Computed values

Compound  Space group  System  Functional  E_rel (reference: Pm ordering, 67% unlike pairs) [meV per atom]
Sn2Ge2SeS2Te  Pm  Pm order with 22% unlike pairs  PBEsol  -2.358